Computed values

Compound  System  Method  Remark  Energy relative to the wurtzite phase [meV per formula unit]
zirconium-doped zinc blende ZnO, 2.08% of cation sites, with vacancy compensation on 2.08% of cation sites  σ = 0, single SQS configuration, Zn₄₆ZrO₄₈  r²SCAN+rVV10  not checked against measurements  25.3
rock salt Al0.75Sc0.25N with As on 8.33% of the anion sites  σ = 0, single SQS configuration, Al₃₆Sc₁₂N₄₄As₄  HSE06 on r²SCAN+rVV10 geometries  the same calculation in r2SCAN+rVV10 missed its lab check  308.3
Na-Al co-doped h-BN-like ZnO (8.33% Na, 8.33% Al of cation sites), constrained to be planar  σ = 0, single SQS configuration, Zn₄₀Na₄Al₄O₄₈  r²SCAN  not checked against measurements  75.4
Mg-Si co-doped h-BN-like Al₀.₆₇Sc₀.₃₃N (4.17% Mg, 4.17% Si of cation sites), constrained to be planar  σ = 0, single SQS configuration, Al₂₈Sc₁₆Si₂Mg₂N₄₈  HSE06 on r²SCAN+rVV10 geometries  not checked against measurements  73.0